[DFT (PBEsol)] Mg3YCu8 [Cm], neutral Mg-on-Cu antisite (site 4 of 4), 36-atom cell: near-Fermi-level density of states (DOS, window half-width ≈ 0.4 eV) = 0.453 states/eV per atom
[DFT (r2SCAN)] β-Nb2C [P-31m, no. 162], Sr at the Nb position (Sr(Nb)), 1 in 18: near-Fermi-level density of states (DOS, window half-width ≈ 0.4 eV) = 0.544 states/eV per atom
[GFN1-xTB (tight binding)] ordered Ge1.5Si3.5C [P3m1, no. 156], Sb at the Ge position (Sb(Ge)) (next to 1 Ge and 3 Si), 1 in 12: near-Fermi-level density of states (DOS, window half-width ≈ 0.4 eV) = 0.196 states/eV per atom
[DFT (PBEsol)] Pt2 Si1 [P31m, no. 157], Ru at the Pt position (Ru(Pt)) (11-fold site), 1 in 18: near-Fermi-level density of states (DOS, window half-width ≈ 0.4 eV) = 0.289 states/eV per atom
[HSE03] Sc4Ru2NiGa [R-3m], Al substituting for Ga, 1 in 4: near-Fermi-level density of states (DOS, window half-width ≈ 0.4 eV) = 0.410 states/eV per atom
[GAM] Ir1 Ru3 [P6_3/mmc, no. 194], Ni at the Ru position (Ni(Ru)), 1 in 18: near-Fermi-level density of states (DOS, window half-width ≈ 0.4 eV) = 0.972 states/eV per atom
[r2SCAN+rVV10] cubic BaFeO3 [Pm-3m, no. 221], Sn at the Fe position (Sn(Fe)), 1 in 8: near-Fermi-level density of states (DOS, window half-width ≈ 0.4 eV) = 0.140 states/eV per atom, near-EF spin polarization = 45.55 %, total magnetization of the cell = 28 μ_B, largest atomic spin magnetic moment = 3.534 μ_B
[hybrid DFT (HSE06)] Ba4 In6 Sr1 [P-6m2, no. 187]: near-Fermi-level density of states (DOS, window half-width ≈ 0.4 eV) = 0.591 states/eV per atom